F6 Mg1 Sn2 (011) in P2_1/c, monoclinic, outermost layer Sn, subsurface F, from the bulk band edges
functional: HSE06 hybrid DFT
ionization potential: 7.5 eV

Mg1 N2 Ti1 (100) in I4_1/amd, tetragonal, outermost layer Mg1 N2 Ti1, subsurface Mg1 N2 Ti1, from the bulk band edges
functional: HSE06 hybrid DFT
ionization potential: 4.5 eV

cubic Mg2Ge (111), outermost layer Mg, subsurface Ge, from the bulk band edges
functional: HSE06 hybrid DFT
ionization potential: 3.3 eV

Cd2 Mg1 Se4 Zn1 (102) in I-4, tetragonal, outermost layer Se, subsurface MgCd2ZnSe3, from the bulk band edges
functional: r2SCAN+rVV10
ionization potential: 6.2 eV

Ca3 O6 W1 (21-34) in R-3, rhombohedral, outermost layer Ca, subsurface CaO3, from the bulk band edges
functional: r2SCAN meta-GGA
ionization potential: 5.6 eV

As4 Cd1 Mg1 Si2 (001) in I-4, tetragonal, outermost layer a half layer of As, subsurface MgSi, from the bulk band edges
functional: HSE06 hybrid DFT
ionization potential: 5.7 eV

Ag2 Al1 As1 Se4 (110) in I-4, tetragonal, outermost layer Se, subsurface AgAs, from the bulk band edges
functional: HSE06 hybrid DFT
ionization potential: 5.6 eV

CsNO3 in P31, (11-20) surface, ending in O (out of 3 O) over O, CsN (out of Cs3N3O2), half a plane of O and 2 O, from the bulk band edges
functional: r2SCAN meta-GGA
ionization potential: 6.1 eV

Cu2 Ga2 Se3 Te1 (001) in C2, monoclinic, outermost layer Se, subsurface Ga, from the bulk band edges
functional: HSE06 hybrid DFT
ionization potential: 5.6 eV

S3 Ta1 Tl1 (001) in Pnma, orthorhombic, outermost layer S, subsurface Tl, from the bulk band edges
functional: r2SCAN meta-GGA
ionization potential: 5.6 eV

orthorhombic Y2Mo3O12 (011) in Pbcn, orthorhombic, outermost layer 2 O (out of 3 O), subsurface Mo (out of MoO), O (out of MoO), O, O, O, O, O (out of 3 O), O, Y2Mo2, 6 O, Y2Mo2, O, 3 O, O, O, O, O, MoO, MoO, O, O, O, O, 3 O and O, from the bulk band edges
functional: r2SCAN meta-GGA
ionization potential: 8.5 eV

Ba3 Ca1 O9 Ru2 (01-11) in P-3m1, trigonal, outermost layer Ba (out of Ba3O), subsurface O, from the bulk band edges
functional: HSE06 hybrid DFT
ionization potential: 4.4 eV

Ba2 Mg2 P3 (100) in C2/m, monoclinic, outermost layer Ba, subsurface P, from the bulk band edges
functional: r2SCAN+rVV10
ionization potential: 1.9 eV

ordered Mg0.25Cd0.75O (210) in P-43m, cubic, outermost layer Cd (out of MgCd), subsurface O, a half layer of Cd and O, from the bulk band edges
functional: r2SCAN meta-GGA
ionization potential: 5.5 eV

LiNbO3-type NiTiO3 (11-20), outermost layer O, subsurface O and O, from the bulk band edges
functional: r2SCAN+U
ionization potential: 6.7 eV

O4 Si1 V2 (110) in Fd-3m, cubic, outermost layer a half layer of V, subsurface O, from the bulk band edges
functional: r2SCAN+U
ionization potential: 4.5 eV

SrAlNbO5 in C2/c, (110) surface, ending in Al over O, from the bulk band edges
functional: HSE06 hybrid DFT
ionization potential: 9.5 eV

chalcopyrite ZnGeSb2 in I-42d, (101) surface, ending in half a plane of Sb over Zn, Sb and Ge, from the bulk band edges
functional: HSE06 hybrid DFT
ionization potential: 4.3 eV

Ca1 Cu1 S3 Y1 (011) in Cmcm, orthorhombic, outermost layer Cu, subsurface S, from the bulk band edges
functional: HSE06 hybrid DFT
ionization potential: 6.4 eV

Cd1 Mg1 Se4 Zn2 (102) in I-42m, tetragonal, outermost layer Cd1 Mg1 Se4 Zn2, subsurface Cd1 Mg1 Se4 Zn2, from the bulk band edges
functional: r2SCAN+rVV10
ionization potential: 6.1 eV

EuCuTeF in P4/nmm, (100) surface, ending in EuCuTeF over EuCuTeF, from the bulk band edges
functional: HSE06 hybrid DFT
ionization potential: 3.9 eV

Ba2 Hf1 O6 Pt1 (110) in Fm-3m, cubic, outermost layer a half layer of O, subsurface Ba2PtHfO2, from the bulk band edges
functional: HSE06 hybrid DFT
ionization potential: 6.7 eV

antifluorite Mg2Si (331), outermost layer Mg, subsurface Si, from the bulk band edges
functional: r2SCAN meta-GGA
ionization potential: 3.8 eV

As2 Cd1 (110) in I4_122, tetragonal, outermost layer a half layer of Cd, subsurface 2 As, from the bulk band edges
functional: r2SCAN+rVV10
ionization potential: 4.3 eV

Al1 N3 Sr3 (100) in P2_1/c, monoclinic, outermost layer 2 Sr, subsurface N, from the bulk band edges
functional: r2SCAN meta-GGA
remark: The ionisation energy lies outside the usual range, so it may be wrong
ionization potential: 1.8 eV

N6 Si2 Sr5 (11-1) in C2/c, monoclinic, outermost layer Sr, subsurface N, from the bulk band edges
functional: r2SCAN meta-GGA
ionization potential: 2.0 eV

Mg1 O3 Pd1 (10-11) in R3c, rhombohedral, outermost layer O, subsurface Pd, O and Mg, from the bulk band edges
functional: r2SCAN meta-GGA
ionization potential: 6.8 eV

Al2 Ba5 Er2 O13 Zr1 (10-10) in P6_3/mmc, hexagonal, outermost layer Al2O (out of Ba3Er2Al2O3), subsurface a half layer of O, Ba3Er2O2 (out of Ba3Er2Al2O3) and 4 O, from the bulk band edges
functional: r2SCAN meta-GGA
remark: 4f levels left out
ionization potential: 4.5 eV

BaMgNiF6 in P-31c, (10-10) surface, ending in Ni (out of MgNi) over half a plane of F, half a plane of F, Mg (out of MgNi) and Ba2F4, from the bulk band edges
functional: r2SCAN+U
ionization potential: 7.2 eV

Pt2 S4 Sr1 (001) in P2_1/m, monoclinic, outermost layer a half layer of Sr2S2, subsurface S, from the bulk band edges
functional: r2SCAN meta-GGA
ionization potential: 3.7 eV

CuFe2InSe4 in I-42m, (112) surface, ending in 3 Se over Se, from the bulk band edges
functional: r2SCAN meta-GGA
ionization potential: 5.4 eV

Mn1 O8 S2 Sr1 (10-11) in R-3, rhombohedral, outermost layer O, subsurface a half layer of Mn and O, from the bulk band edges
functional: r2SCAN+U
ionization potential: 7.2 eV